Computed values

r2SCAN + one-dimensional multiphonon theory with HSE06 coupling predicts that vanadium (V, which isn't a vacancy) on Si's site in 3C-SiC (F-43m) (net spin 0 μB at charge +1 and 1 μB at charge 0) (remark: other routes probably dominate; such values missed their lab check badly, and real capture can be far faster) has a direct multiphonon capture cross-section at 300 K (electron capture at charge +1) of 8.2e-22 cm² and a direct multiphonon capture cross-section at 300 K (hole capture at charge 0) of 2.5e-23 cm².
DD-r2SCAN + one-dimensional multiphonon theory with HSE06 coupling gives Ge on Al's site next to a vacancy of N in wurtzite AlN (P63mc) (net spin 0 μB at charge +2 and 1 μB at charge +1) (remark: from an extrapolated curve; other routes probably dominate; such values missed their lab check badly, and real capture can be far faster) a direct multiphonon capture cross-section at 300 K (electron capture at charge +2) of 5.5e-23 cm².
HISS + one-dimensional multiphonon theory with HSE06 coupling predicts that the S_Si-Pt_Si complex in diamond cubic Si (net magnetization 0 μB (q = +2), 1 μB (q = +1)) (remark: such values missed their lab check badly, and real capture can be far faster) has a direct multiphonon capture cross-section at 300 K (hole capture at charge +1) of 1.6e-17 cm².
HSE06 + one-dimensional multiphonon theory predicts that S on O's site next to interstitial H in monoclinic HfO2 (P21/c) (on the O site with 3 Hf neighbours at a mean 2.08 Å, net spin 0 μB at charge +3 and 1 μB at charge +2) (remark: it has rearranged away from the named sites; one charge is never the lowest (negative U); the host also self-traps holes; other routes probably dominate; the repulsion is overstated; such values missed their lab check badly, and real capture can be far faster) has a direct multiphonon capture cross-section at 300 K (hole capture at charge +2) of 9.2e-22 cm², a direct multiphonon capture cross-section at 150 K (hole capture at charge +2) of 3e-23 cm², a direct multiphonon capture cross-section at 450 K (hole capture at charge +2) of 4.2e-21 cm², a direct multiphonon capture coefficient at 300 K (hole capture at charge +2) of 6.1e-15 cm³/s and an activation energy of the capture cross-section near 300 K (hole capture at charge +2) of 0.11 eV.
DD-r2SCAN + one-dimensional multiphonon theory with HSE06 coupling gives Te_O in α-Al2O3 (net magnetization 1 μB (q = -1), 0 μB (q = -2)) (remark: one charge is never the lowest (negative U); such values missed their lab check badly, and real capture can be far faster) a direct multiphonon capture cross-section at 300 K (electron capture at charge -1) of 3.1e-16 cm².
r2SCAN + one-dimensional multiphonon theory with HSE06 coupling predicts that the C_Si-C_Si complex in β-Si3N4 (P63/m) (spin state with total moment 1 μB for defect charge +1 and 0 μB for defect charge 0, metastable form of the defect at charge 0) (remark: the pair isn't bound at some charges; from an extrapolated curve; such values missed their lab check badly, and real capture can be far faster) has a direct multiphonon capture cross-section at 300 K (hole capture at charge 0) of 1.1e-14 cm².
r2SCAN + one-dimensional multiphonon theory with HSE06 coupling predicts that the Fe_Ga-B_Ga complex in wurtzite GaN (P63mc) (net magnetization 5 μB (q = 0), 4 μB (q = -1)) (remark: other routes probably dominate; such values missed their lab check badly, and real capture can be far faster) has a direct multiphonon capture cross-section at 300 K (electron capture at charge 0) of 8.1e-20 cm².
HISS + one-dimensional multiphonon theory with HSE06 coupling predicts that the H_i-Fe_Ga complex in β-Ga2O3 (C2/m) (Ga site type: 6 × O at mean 2.00 Å, spin polarization 5 μB at q = +1 and 4 μB at q = 0, metastable minimum used for q = +1) (remark: other routes probably dominate; such values missed their lab check badly, and real capture can be far faster) has a direct multiphonon capture cross-section at 300 K (electron capture at charge +1) of 1.1e-18 cm².
HISS + one-dimensional multiphonon theory with HSE06 coupling predicts that the N_O-Li_Zn complex in monoclinic InGaZnO4 (P2/m) (cation-ordered cell, O site with 2 Ga + 2 Zn neighbours and average bond length 2.03 Å, M = 1 μB at charge +1, M = 0 μB at charge 0) (remark: one charge is never the lowest (negative U); such values missed their lab check badly, and real capture can be far faster) has a direct multiphonon capture cross-section at 300 K (hole capture at charge 0) of 1.3e-15 cm².
DD-r2SCAN + one-dimensional multiphonon theory with HSE06 coupling gives the C_Si-Al_Si complex in alpha-quartz SiO2 (P3221) (net magnetization 1 μB (q = 0), 0 μB (q = -1)) (remark: the carrier changes its orbital on the way; one vibration describes it poorly; from an extrapolated curve; other routes probably dominate; such values missed their lab check badly, and real capture can be far faster) a direct multiphonon capture cross-section at 300 K (hole capture at charge -1) of 3.7e-16 cm².
HISS + one-dimensional multiphonon theory with HSE06 coupling predicts that Co_Zn in wurtzite ZnO (P63mc) (net magnetization 4 μB (q = +1), 3 μB (q = 0)) (remark: other routes probably dominate; such values missed their lab check badly, and real capture can be far faster) has a direct multiphonon capture cross-section at 300 K (hole capture at charge 0) of 1.3e-17 cm².
HSE06 + one-dimensional multiphonon theory gives Cu on Y's site in cubic Y2O3 (Ia-3) (on the Y site with 6 O neighbours at a mean 2.28 Å, net spin 2 μB at charge +2 and 1 μB at charge +1) (remark: the same atoms are lower as another defect; the host also self-traps holes; such values missed their lab check badly, and real capture can be far faster) a direct multiphonon capture cross-section at 300 K (hole capture at charge +1) of 5.6e-21 cm², a direct multiphonon capture cross-section at 150 K (hole capture at charge +1) of 7.2e-23 cm², a direct multiphonon capture cross-section at 450 K (hole capture at charge +1) of 4.8e-20 cm², a direct multiphonon capture coefficient at 300 K (hole capture at charge +1) of 3.8e-14 cm³/s and an activation energy of the capture cross-section near 300 K (hole capture at charge +1) of 0.15 eV.
r2SCAN + one-dimensional multiphonon theory with HSE06 coupling predicts that Na_In in zinc-blende InP (net magnetization 1 μB (q = -1), 0 μB (q = -2)) (remark: from an extrapolated curve; such values missed their lab check badly, and real capture can be far faster) has a direct multiphonon capture cross-section at 300 K (electron capture at charge -1) of 8.7e-20 cm².